r2SCAN with semicore states predicts that an O atom (bonded to 2 In and 1 Ga at 1.83 to 2.19 Å) in amorphous 3:1:1 indium-gallium-zinc oxide (undefected host, quenched structure no. 4) (remark: such values missed their lab check; a learned potential made the glass) has a nuclear quadrupole coupling constant C_Q of ¹⁷O of 5.52 MHz.
r2SCAN with semicore states predicts that an O atom (bonded to 2 In, 1 Ga and 1 Zn at 1.90 to 2.30 Å) in amorphous InGaZnO4 (defect-free, quenched sample 3) (remark: such values missed their lab check; a learned potential made the glass) has a nuclear quadrupole coupling constant C_Q of ¹⁷O of 1.92 MHz.
HSE06 on r2SCAN geometries predicts that an O atom (bonded to 2 In and 2 Zn; 3.85 Å from the defect) at interstitial H (charge -1; as a hydroxyl; nearest metals Zn at 2.5 Å, Zn at 2.5 Å, Zn at 2.6 Å, In at 2.7 Å and In at 2.7 Å) in amorphous 2:1:3 indium-gallium-zinc oxide (remark: such values missed their lab check; a learned potential made the glass; metals trap two of the electrons, and in HSE06 such forms are almost never as stable as charge +1; includes a lasting rearrangement of the glass) has a nuclear quadrupole coupling constant C_Q of ¹⁷O of -2.45 MHz.
LAK on r2SCAN geometries gives an O atom (bonded to 3 In and 1 Zn; 3.66 Å from the defect) at interstitial H (charge -1; as H on metal; nearest metals In at 1.8 Å, In at 2.2 Å, Zn at 2.4 Å, In at 2.5 Å and In at 3.1 Å) in amorphous In-Ga-Zn oxide (In:Ga:Zn = 4:2:3) (remark: such values missed their lab check; a learned potential made the glass; usually not the lowest form at this charge) a nuclear quadrupole coupling constant C_Q of ¹⁷O of -2.64 MHz.
HSE06 on r2SCAN geometries predicts that an O atom (neighbours Zn at 2.02 Å (which has 4 O), Zn at 2.04 Å (4 O), Zn at 2.05 Å (4 O), In at 2.20 Å (5 O); 2.07 Å from the defect) at an O vacancy (charge +2; the missing O was bonded to 1 In and 3 Zn; nearest metals Zn at 1.9 Å, In at 2.6 Å, Zn at 2.7 Å, Zn at 2.7 Å and Zn at 3.1 Å) in amorphous In-Zn oxide (In:Zn = 1:3) (remark: such values missed their lab check; a learned potential made the glass) has a nuclear quadrupole coupling constant C_Q of ¹⁷O of -2.98 MHz and an EFG tensor asymmetry of 0.44.
HSE06 on r2SCAN geometries predicts that an O atom (bonded to 3 In at 2.04 to 2.16 Å) in amorphous In-Ga-Zn oxide (In:Ga:Zn = 3:1:2) (defect-free, quenched sample 4) (remark: such values missed their lab check; a learned potential made the glass) has a nuclear quadrupole coupling constant C_Q of ¹⁷O of 5.32 MHz.
r2SCAN predicts that an O atom (bonded to 3 Ga at 1.87 to 1.94 Å) in amorphous Ga2O3 (defect-free, quenched sample 3) (remark: such values missed their lab check; a learned potential made the glass) has a nuclear quadrupole coupling constant C_Q of ¹⁷O of 6.67 MHz and an EFG tensor asymmetry of 0.10.
LAK on r2SCAN geometries gives an O atom (bonded to 2 In, 1 Ga and 1 Zn; 3.21 Å from the defect) at an O vacancy holding one H (charge -1; as H on metal; the missing O was bonded to 1 In and 2 Ga; nearest metals Ga at 2.0 Å, In at 2.1 Å, Ga at 2.2 Å, Ga at 2.6 Å and Ga at 3.4 Å) in amorphous In-Ga-Zn oxide (In:Ga:Zn = 2:3:1) (remark: such values missed their lab check; a learned potential made the glass; it may ionize in a larger cell; metals trap two of the electrons, and in HSE06 such forms are almost never as stable as charge +1) a nuclear quadrupole coupling constant C_Q of ¹⁷O of -3.28 MHz.
r2SCAN with semicore states predicts that an O atom (bonded to 1 In, 1 Ga and 1 Zn at 1.83 to 2.03 Å) in amorphous 1:1:2 indium-gallium-zinc oxide (undefected host, quenched structure no. 6) (remark: such values missed their lab check; a learned potential made the glass) has a nuclear quadrupole coupling constant C_Q of ¹⁷O of 5.18 MHz.
r2SCAN gives an O atom (of a hydroxyl; neighbours In at 2.15 Å (which has 6 O), In at 2.16 Å (5 O), In at 2.64 Å (6 O); H at 0.970 Å; 0.97 Å from the defect) at interstitial H (charge +1; as a hydroxyl; nearest metals In at 2.5 Å, In at 2.6 Å, In at 2.9 Å, In at 3.2 Å and Zn at 3.2 Å) in amorphous InZnO_x (In/Zn = 1/1) (remark: such values missed their lab check; a learned potential made the glass; includes a lasting rearrangement of the glass) a nuclear quadrupole coupling constant C_Q of ¹⁷O of -6.30 MHz and an EFG tensor asymmetry of 0.59.
HSE06 on r2SCAN geometries gives an O atom (bonded to 4 In at 2.13 to 2.40 Å) in amorphous In-Ga-Zn oxide (In:Ga:Zn = 2:1:1) (defect-free, quenched sample 7) (remark: such values missed their lab check; a learned potential made the glass) a nuclear quadrupole coupling constant C_Q of ¹⁷O of 1.16 MHz.
r2SCAN gives an O atom (bonded to 3 In and 1 Zn; 3.73 Å from the defect) at interstitial H (charge -1; as a hydroxyl; nearest metals Zn at 2.4 Å, Zn at 2.5 Å, Zn at 2.5 Å, Zn at 2.5 Å and Zn at 2.6 Å) in amorphous In-Zn oxide (In:Zn = 1:5) (remark: such values missed their lab check; a learned potential made the glass; it may ionize in a larger cell; metals trap two of the electrons, and in HSE06 such forms are almost never as stable as charge +1) a nuclear quadrupole coupling constant C_Q of ¹⁷O of 3.36 MHz and an EFG tensor asymmetry of 0.85.
HSE06 on r2SCAN geometries gives an O atom (bonded to 4 In at 2.07 to 2.38 Å) in amorphous 4:1:1 indium-gallium-zinc oxide (undefected host, quenched structure no. 4) (remark: such values missed their lab check; a learned potential made the glass) a nuclear quadrupole coupling constant C_Q of ¹⁷O of -3.07 MHz.